At the SevenNet-0 (machine-learned potential) level, KBaH3 (Pm-3m) shows an E_form of -0.16 eV atom⁻¹. According to GGA-PBEsol, a 2D sheet of HfNbS4 (+1% in-plane biaxial strain) has a near-Fermi-level density of states (DOS, window half-width ≈ 0.2 eV) of 0.436 states/eV per atom. At the DFT-LDA level, GaScAlInN4 (Cm) shows a mean atomic volume of 10.2 Å³/atom. According to HSEsol, rhombohedral perovskite BiAlO3 has a theoretical electronic band gap of 4.09 eV. According to RPBE, Fe6CuSn4 (R-3m) has a near-Fermi-level density of states (DOS, window half-width ≈ 0.4 eV) of 0.580 states/eV per atom, a spin polarization around the Fermi energy of -22.64 % and a maximum local spin moment of 2.174 μ_B. According to DFT-LDA, manganese aluminum (Pm-3m) (in the unit cell of MnPt) has a net magnetic moment μ of 1.20 μB per atom. According to MACE-MPA-0 (machine-learned potential), Mg5S4Se (R3m) (remark: without LO-TO splitting) has a highest-frequency Γ mode without LO–TO splitting of 399 cm^-1. According to AM05, ZrSnS4 (Cmmm) has an E_form of -0.78 eV atom⁻¹. According to HSE, BaSrSnTiO6 (F-43m) (at p = 5 GPa) has a theoretical lowest direct band-gap energy E_dir of 4.951 eV. According to DFT-LDA, ordered Ti0.5Zr0.5O2 (R-3m) (at p = 5 GPa) has a m_e* of 1.55 m₀. At the GGA-PBEsol level, YScInN3 (C2/m) (C2/m atomic arrangement with 71% mixed pairs) shows a total energy with respect to the C2/m configuration with 57% unlike-atom pairs of 12.53 meV/atom. According to MACE-MPA-0 (machine-learned potential), a sheet of SnBiInTe4 (+1.5% biaxial strain in its plane) has a total energy per atom referenced to zero strain of 2.696 meV/atom and an average in-plane stress σ_2D (+ tensile, − compressive) of 1.163 N/m. According to PBE0, copper tungsten sulfide (P-42m) (biaxially strained by -1.5% in the (001) plane) has a theoretical lowest direct band-gap energy E_dir of 3.304 eV. According to PET-MAD-S 1.6 (machine-learned potential), Cd2Hg4S3Te3 (P3m1) has a mean atomic volume of 30.3 Å³/atom. At the r²SCAN level, GaB2As3 (Imm2) (+1% biaxial strain in the (001) plane) shows a theoretical lowest direct band-gap energy E_dir of 1.139 eV. At the GGA-PBEsol level, LiBaAs (P-6m2) (biaxially strained by +2.4% in the (0001) plane) shows a mean atomic volume of 27.3 Å³/atom.